Relaxed structures from a DFT study of interstitial Zn at the As core of the Lomer edge dislocation in GaAs (F-43m)

They can include metastable forms and reference structures, such as a clean host or a free molecule. Learned potentials proposed many of the starting structures, and made any amorphous part.

The defect in the dipole's cell (As280Ga280Zn, charge -3, net moment 1 μB), relaxed in r2SCAN:
561
Lattice="19.9079 -20.1493 -2.0116 19.9108 20.1493 1.9971 0 0 16.0337" pbc="T T T"
As 30.43 -5.032 -0.139
Ga 20.001 -17.983 0.009
As 22.085 -16.549 -0.003
As 18.167 -16.436 0.029
Ga 24.438 -12.282 -0.011
Ga 16.543 -12.154 0.004
Ga 20.456 -12.234 -0.001
Ga 12.626 -12.003 0.002
As 26.502 -10.889 -0.018
As 18.527 -10.761 -0.002
As 22.46 -10.803 -0.008
As 10.611 -10.692 0.001
As 14.631 -10.694 0.001
Ga 8.63 -6.688 0.001
Ga 12.589 -6.688 -0.001
Ga 16.484 -6.577 -0.002
Ga 20.347 -6.483 -0.006
Ga 24.359 -6.472 -0.012
Ga 28.413 -6.448 -0.024
Ga 32.534 -6.393 -0.034
As 10.61 -5.372 -0.001
As 6.729 -5.234 0
As 14.491 -5.235 -0.002
As 18.331 -5.043 -0.006
As 22.281 -5.031 -0.013
As 26.303 -4.98 -0.024
As 34.697 -4.964 0.019
Ga 9.403 -1.244 -0.002
Ga 11.832 -1.246 -0.002
Ga 5.588 -0.82 0.001
Ga 15.653 -0.82 -0.005
Ga 1.611 -0.728 0.009
Ga 19.647 -0.734 -0.006
Ga 23.664 -0.689 -0.009
Ga 27.68 -0.656 -0.037
Ga 37.45 -0.676 0.004
Ga 33.669 -0.483 0.118
Ga 30.479 -3.315 1.746
As 19.6 -19.386 2.007
Ga 22.281 -15.13 2.004
Ga 18.339 -15.05 2.034
As 24.36 -13.731 1.996
As 20.365 -13.641 2.013
As 16.475 -13.528 2.01
Ga 10.611 -9.351 2.005
Ga 18.523 -9.369 2.004
Ga 22.456 -9.36 1.998
Ga 26.491 -9.407 1.997
Ga 30.516 -9.382 1.982
Ga 14.618 -9.35 2.005
As 8.604 -8.031 2.005
As 12.616 -8.03 2.004
As 16.567 -7.946 2.003
As 20.457 -7.907 1.999
As 24.454 -7.931 1.993
As 28.473 -7.905 1.996
Ga 10.615 -4.037 2.003
Ga 6.853 -3.872 2.005
Ga 14.379 -3.872 2.002
Ga 18.135 -3.628 1.997
Ga 22.084 -3.594 1.99
Ga 26.15 -3.512 1.984
Ga 34.921 -3.476 2.02
As 8.796 -2.518 2.003
As 12.437 -2.52 2.003
As 5.144 -2.212 2.005
As 16.09 -2.213 1.998
As 20.008 -2.142 1.995
As 23.989 -2.113 1.988
As 37.09 -2.096 1.997
As 28.094 -2.012 1.979
As 33.037 -1.931 2.04
Ga 8.205 1.918 2.003
Ga 13.035 1.917 2
Ga 4.092 2.112 2.01
Ga 17.155 2.108 1.998
Ga 21.162 2.155 1.999
Ga 25.083 2.218 1.994
Ga 28.792 2.63 1.998
Ga 32.264 2.623 1.983
As 10.619 3.118 1.999
As 6.268 3.479 2.003
As 14.974 3.476 1.998
As 19.072 3.594 1.999
As 23.034 3.655 1.997
As 26.77 3.907 1.998
As 34.285 3.911 2.008
As 30.531 4.233 1.992
Ga 8.601 7.73 1.995
Ga 12.626 7.733 1.995
Ga 16.697 7.873 1.998
Ga 20.686 7.907 1.998
Ga 24.593 7.992 1.998
Ga 28.508 8.146 1.998
As 10.611 9.25 1.992
As 14.627 9.27 1.997
As 18.678 9.344 2.001
As 22.608 9.387 1.999
As 26.503 9.454 1.998
Ga 24.645 13.574 1.999
Ga 16.746 13.692 2.013
Ga 20.774 13.67 2.004
As 18.838 15.124 2.006
As 22.797 15.107 2.001
Ga 36.053 2.307 2.073
Ga 28.532 -6.322 3.947
As 30.527 -4.773 3.875
Ga 19.974 -17.992 4.013
As 22.066 -16.558 4.004
As 18.116 -16.476 4.025
Ga 24.439 -12.281 4.003
Ga 16.54 -12.153 4.013
Ga 20.459 -12.228 4.015
Ga 12.622 -12.003 4.012
As 26.506 -10.89 4
As 18.526 -10.762 4.009
As 22.464 -10.8 4.005
As 10.61 -10.691 4.01
As 14.627 -10.694 4.011
Ga 8.632 -6.687 4.009
Ga 12.593 -6.687 4.008
Ga 16.492 -6.574 4.006
Ga 20.364 -6.477 4.001
Ga 24.39 -6.458 3.992
Ga 32.52 -6.314 3.951
As 10.612 -5.371 4.007
As 6.729 -5.234 4.009
As 14.497 -5.234 4.007
As 18.343 -5.043 4.002
As 22.306 -5.028 3.994
As 26.352 -4.97 3.984
As 34.7 -4.959 4.003
Ga 9.401 -1.243 4.007
Ga 11.832 -1.244 4.007
Ga 5.573 -0.821 4.01
Ga 15.662 -0.821 4.003
Ga 1.576 -0.732 4.016
Ga 19.666 -0.737 4.001
Ga 23.698 -0.696 3.996
Ga 37.372 -0.681 4.008
Ga 27.736 -0.64 3.994
As 7.765 0.533 4.006
As 13.469 0.532 4.003
As 3.709 0.705 4.012
As 17.53 0.702 4.001
As 21.554 0.753 4
As 25.571 0.842 3.995
As 35.532 0.891 4.036
As 29.288 1.29 4
As 31.794 1.297 4
Ga 10.618 4.648 4.003
Ga 6.42 4.922 4.008
Ga 14.817 4.921 4.003
Ga 18.865 5.016 4.004
Ga 22.827 5.062 4.003
Ga 26.677 5.279 4.002
Ga 34.37 5.284 4.008
Ga 30.525 5.536 3.997
As 8.589 6.225 4.003
As 12.645 6.227 4.002
As 16.782 6.42 4.004
As 20.795 6.487 4.004
As 24.663 6.617 4.003
As 28.518 6.81 4
As 32.529 6.815 4.004
Ga 14.627 10.767 4.002
Ga 18.674 10.791 4.007
Ga 22.609 10.781 4.005
Ga 26.513 10.799 4.003
As 16.675 12.226 4.013
As 20.673 12.244 4.008
As 24.566 12.205 4.004
As 12.632 12.274 3.995
Ga 23.01 16.522 4.005
Ga 19.071 16.56 4.009
As 21.146 18.014 4.007
Ga 33.392 -0.605 4.052
Zn 30.532 -3.367 5.912
As 19.572 -19.396 6.012
Ga 18.32 -15.071 6.02
Ga 22.271 -15.137 6.006
As 20.35 -13.655 6.012
As 24.352 -13.741 6
As 16.471 -13.53 6.017
Ga 18.527 -9.366 6.011
Ga 22.466 -9.353 6.004
Ga 26.52 -9.371 5.987
Ga 30.524 -9.362 5.986
Ga 10.611 -9.349 6.014
Ga 14.62 -9.347 6.013
As 8.604 -8.03 6.014
As 12.617 -8.029 6.012
As 16.57 -7.944 6.011
As 20.465 -7.903 6.005
As 24.467 -7.92 5.996
As 28.513 -7.843 5.967
Ga 10.613 -4.037 6.011
Ga 6.845 -3.87 6.013
Ga 14.383 -3.871 6.01
Ga 18.15 -3.627 6.005
Ga 22.117 -3.594 5.998
Ga 26.226 -3.496 5.983
Ga 34.823 -3.487 6.008
As 8.791 -2.519 6.01
As 12.437 -2.52 6.011
As 5.129 -2.215 6.013
As 16.099 -2.216 6.006
As 20.03 -2.146 6.003
As 24.034 -2.117 5.996
As 37.016 -2.108 6.005
As 28.202 -2.019 5.975
As 32.859 -1.999 6.015
Ga 8.197 1.915 6.011
Ga 13.037 1.915 6.007
Ga 4.076 2.107 6.016
Ga 17.16 2.106 6.005
Ga 21.171 2.151 6.004
Ga 25.095 2.21 6.002
Ga 35.98 2.238 6.04
Ga 28.798 2.636 6
Ga 32.261 2.644 5.997
As 10.618 3.115 6.006
As 6.258 3.474 6.01
As 14.977 3.474 6.006
As 19.078 3.591 6.006
As 23.042 3.651 6.006
As 26.774 3.906 6.004
As 34.283 3.916 6.016
As 30.526 4.247 6.007
Ga 8.607 7.734 6.006
Ga 12.624 7.738 6.005
Ga 16.694 7.877 6.008
Ga 20.684 7.909 6.008
Ga 24.593 7.992 6.008
Ga 28.51 8.143 6.006
As 10.615 9.258 6.002
As 14.624 9.276 6.008
As 18.677 9.345 6.011
As 22.609 9.387 6.009
As 26.504 9.452 6.007
Ga 24.645 13.575 6.008
Ga 16.748 13.698 6.017
Ga 20.772 13.673 6.012
As 18.834 15.127 6.012
As 22.794 15.107 6.009
As 30.522 -4.831 7.925
Ga 19.971 -17.995 8.012
As 22.062 -16.56 8.008
As 18.11 -16.483 8.017
Ga 24.438 -12.282 7.995
Ga 16.54 -12.154 8.018
Ga 20.455 -12.234 8.01
Ga 12.624 -12.002 8.021
As 26.507 -10.888 7.98
As 18.526 -10.763 8.013
As 22.461 -10.805 8.002
As 10.61 -10.691 8.019
As 14.629 -10.693 8.017
Ga 8.63 -6.686 8.018
Ga 12.592 -6.686 8.016
Ga 16.493 -6.573 8.014
Ga 20.366 -6.477 8.008
Ga 24.389 -6.459 7.998
Ga 28.505 -6.357 7.988
Ga 32.538 -6.348 7.998
As 10.611 -5.371 8.016
As 6.726 -5.233 8.017
As 14.497 -5.234 8.014
As 18.345 -5.042 8.01
As 22.31 -5.028 8.004
As 26.358 -4.971 7.987
As 34.683 -4.96 8.013
Ga 9.397 -1.243 8.014
Ga 11.83 -1.243 8.014
Ga 5.561 -0.823 8.017
Ga 15.665 -0.822 8.01
Ga 1.552 -0.737 8.022
Ga 19.675 -0.739 8.007
Ga 23.713 -0.7 8.001
Ga 27.783 -0.652 7.967
Ga 33.265 -0.651 8.025
Ga 37.331 -0.693 8.012
As 7.757 0.53 8.014
As 13.47 0.53 8.01
As 3.693 0.7 8.018
As 17.535 0.7 8.008
As 21.564 0.75 8.006
As 25.593 0.829 8.003
As 35.46 0.844 8.03
As 29.279 1.308 8.015
As 31.776 1.314 8.013
Ga 10.617 4.645 8.009
Ga 6.417 4.919 8.013
Ga 14.816 4.921 8.009
Ga 18.865 5.016 8.009
Ga 22.825 5.064 8.006
Ga 26.681 5.275 8.01
Ga 34.366 5.284 8.018
Ga 30.521 5.539 8.015
As 8.588 6.222 8.008
As 12.645 6.226 8.007
As 16.782 6.419 8.01
As 20.793 6.488 8.01
As 24.666 6.613 8.01
As 28.515 6.813 8.012
As 32.526 6.815 8.015
Ga 14.617 10.786 8.004
Ga 18.671 10.794 8.016
Ga 22.606 10.783 8.013
Ga 26.514 10.799 8.011
As 16.672 12.233 8.019
As 20.67 12.247 8.015
As 24.565 12.205 8.012
As 12.624 12.314 7.985
Ga 22.988 16.523 8.013
Ga 19.022 16.562 8.016
As 21.111 18.007 8.014
As 19.595 -19.388 10.02
Ga 18.326 -15.067 10.013
Ga 22.275 -15.134 10.008
As 20.354 -13.652 10.012
As 24.355 -13.736 10
As 16.472 -13.531 10.023
Ga 18.523 -9.369 10.016
Ga 22.454 -9.363 10.005
Ga 26.488 -9.411 9.982
Ga 30.518 -9.387 9.998
Ga 10.61 -9.35 10.023
Ga 14.618 -9.348 10.021
As 8.603 -8.03 10.021
As 12.616 -8.029 10.02
As 16.567 -7.945 10.017
As 20.458 -7.907 10.01
As 24.453 -7.935 9.995
As 28.475 -7.906 9.966
Ga 10.611 -4.037 10.02
Ga 6.843 -3.87 10.021
Ga 14.381 -3.871 10.018
Ga 18.147 -3.628 10.014
Ga 22.114 -3.597 10.009
Ga 26.208 -3.531 9.999
Ga 34.818 -3.513 10.029
Ga 30.498 -3.43 9.974
As 8.789 -2.518 10.018
As 12.435 -2.52 10.018
As 5.126 -2.215 10.022
As 16.097 -2.215 10.015
As 20.027 -2.145 10.012
As 24.034 -2.118 10.008
As 37.002 -2.11 10.021
As 28.186 -2.023 9.995
Ga 8.195 1.913 10.016
Ga 13.035 1.915 10.012
Ga 4.073 2.106 10.02
Ga 17.156 2.106 10.01
Ga 21.164 2.152 10.006
Ga 25.084 2.216 9.996
Ga 35.974 2.231 10.015
Ga 28.792 2.63 10.032
Ga 32.255 2.641 10.025
As 10.616 3.113 10.012
As 6.256 3.472 10.015
As 14.974 3.474 10.012
As 19.074 3.591 10.011
As 23.034 3.654 10.006
As 26.77 3.905 10.015
As 34.278 3.912 10.022
As 30.519 4.243 10.023
Ga 8.607 7.735 10.007
Ga 12.625 7.738 10.009
Ga 16.693 7.878 10.011
Ga 20.684 7.908 10.015
Ga 24.593 7.992 10.013
Ga 28.509 8.145 10.017
As 10.616 9.261 10
As 14.623 9.28 10.006
As 18.676 9.346 10.018
As 22.608 9.386 10.015
As 26.503 9.453 10.016
Ga 24.641 13.577 10.015
Ga 16.743 13.699 10.024
Ga 20.766 13.675 10.019
As 18.824 15.128 10.022
As 22.788 15.108 10.017
As 32.842 -2.006 10.071
As 30.448 -4.959 11.941
Ga 19.994 -17.984 12.018
As 22.079 -16.551 12.016
As 18.141 -16.46 12.02
Ga 24.433 -12.288 12.004
Ga 16.542 -12.155 12.025
Ga 20.454 -12.236 12.018
Ga 12.626 -12.003 12.029
As 26.498 -10.9 11.992
As 18.526 -10.763 12.021
As 22.458 -10.806 12.012
As 10.611 -10.693 12.027
As 14.63 -10.694 12.025
Ga 8.629 -6.687 12.025
Ga 12.589 -6.687 12.024
Ga 16.485 -6.576 12.021
Ga 20.35 -6.483 12.014
Ga 24.356 -6.48 11.999
Ga 28.417 -6.434 11.97
Ga 32.558 -6.384 12.014
As 10.609 -5.371 12.024
As 6.727 -5.233 12.025
As 14.492 -5.234 12.022
As 18.333 -5.043 12.019
As 22.286 -5.031 12.014
As 26.307 -4.99 12.005
Ga 9.397 -1.244 12.022
Ga 11.828 -1.244 12.022
Ga 5.57 -0.821 12.024
Ga 15.654 -0.82 12.017
Ga 1.572 -0.733 12.028
Ga 19.652 -0.736 12.012
Ga 23.672 -0.695 12.006
Ga 37.368 -0.688 12.02
Ga 27.69 -0.638 11.997
As 7.762 0.533 12.022
As 13.464 0.533 12.018
As 3.705 0.704 12.026
As 17.522 0.703 12.015
As 21.54 0.756 12.011
As 25.546 0.844 11.997
As 35.518 0.875 12.022
As 29.266 1.28 12.036
As 31.775 1.305 12.034
Ga 10.617 4.645 12.014
Ga 6.417 4.919 12.017
Ga 14.816 4.92 12.015
Ga 18.865 5.015 12.015
Ga 22.826 5.062 12.013
Ga 26.676 5.279 12.017
Ga 34.368 5.28 12.027
Ga 30.525 5.538 12.028
As 8.588 6.222 12.01
As 12.645 6.224 12.011
As 16.782 6.418 12.013
As 20.794 6.486 12.017
As 24.662 6.616 12.018
As 28.517 6.811 12.021
As 32.53 6.814 12.022
Ga 14.628 10.767 12.015
Ga 18.671 10.794 12.024
Ga 22.606 10.781 12.019
Ga 26.512 10.8 12.019
As 16.67 12.233 12.028
As 20.67 12.246 12.021
As 24.564 12.205 12.019
As 12.631 12.281 12.008
Ga 22.984 16.523 12.022
Ga 19.014 16.559 12.029
As 21.105 18.007 12.025
As 34.689 -4.951 12.05
Ga 33.357 -0.586 12.067
Ga 30.219 -3.445 13.869
As 19.647 -19.375 14.031
Ga 18.33 -15.062 14.033
Ga 22.28 -15.132 14.022
As 24.358 -13.732 14.016
As 20.358 -13.649 14.026
As 16.475 -13.529 14.032
Ga 10.61 -9.35 14.03
Ga 18.522 -9.37 14.025
Ga 22.452 -9.363 14.018
Ga 26.481 -9.418 13.995
Ga 30.508 -9.397 14.004
Ga 14.618 -9.349 14.029
As 8.603 -8.03 14.03
As 12.616 -8.03 14.028
As 16.566 -7.945 14.026
As 20.456 -7.906 14.021
As 24.449 -7.933 14.012
As 28.464 -7.917 13.988
Ga 10.61 -4.038 14.028
Ga 6.853 -3.872 14.029
Ga 14.369 -3.874 14.026
Ga 18.108 -3.63 14.023
Ga 22.019 -3.601 14.018
Ga 25.997 -3.527 14.004
As 8.793 -2.517 14.028
As 12.429 -2.52 14.026
As 5.147 -2.212 14.031
As 16.073 -2.212 14.023
As 19.969 -2.139 14.02
As 23.896 -2.11 14.016
As 37.122 -2.099 14.034
As 27.895 -2.048 13.971
Ga 8.202 1.917 14.025
Ga 13.034 1.916 14.022
Ga 4.087 2.11 14.028
Ga 17.154 2.107 14.02
Ga 21.162 2.155 14.018
Ga 25.085 2.218 14.013
Ga 36.014 2.27 14.015
Ga 28.791 2.635 14.036
As 10.618 3.117 14.021
As 6.265 3.477 14.023
As 14.973 3.476 14.021
As 19.072 3.593 14.02
As 23.034 3.654 14.017
As 26.769 3.909 14.02
As 34.28 3.909 14.032
As 30.529 4.238 14.031
Ga 8.601 7.726 14.014
Ga 12.626 7.729 14.017
Ga 16.698 7.869 14.018
Ga 20.686 7.907 14.022
Ga 24.592 7.992 14.023
Ga 28.508 8.145 14.024
As 10.611 9.246 14.011
As 14.628 9.264 14.014
As 18.677 9.344 14.025
As 22.608 9.387 14.023
As 26.503 9.454 14.023
Ga 24.642 13.576 14.023
Ga 16.744 13.697 14.037
Ga 20.77 13.671 14.026
As 18.831 15.126 14.035
As 22.792 15.107 14.026
Ga 34.985 -3.499 14.071
Ga 32.259 2.626 14.053
As 33.249 -1.816 14.162
Ga 30.953 -1.798 15.51
As 7.774 0.536 16.031
As 13.464 0.535 16.028
As 3.73 0.711 16.037
As 17.519 0.705 16.026
As 21.535 0.759 16.026
As 25.544 0.846 16.018
As 31.809 1.239 16.028
As 29.262 1.28 16.028
Ga 10.618 4.646 16.026
Ga 6.418 4.92 16.029
Ga 14.817 4.92 16.026
Ga 18.865 5.015 16.026
Ga 22.827 5.062 16.024
Ga 26.678 5.277 16.028
Ga 34.376 5.279 16.036
Ga 30.524 5.541 16.03
As 8.588 6.223 16.024
As 12.645 6.224 16.024
As 16.783 6.418 16.026
As 20.794 6.486 16.027
As 24.664 6.616 16.027
As 28.516 6.812 16.028
As 32.533 6.812 16.03
Ga 14.635 10.753 16.018
Ga 18.674 10.792 16.031
Ga 22.607 10.782 16.028
Ga 26.513 10.8 16.028
As 16.672 12.227 16.037
As 20.672 12.245 16.031
As 24.564 12.205 16.028
As 12.633 12.252 16.015
Ga 23.017 16.521 16.03
Ga 19.095 16.558 16.039
As 21.158 18.015 16.036
As 35.695 0.985 16.089
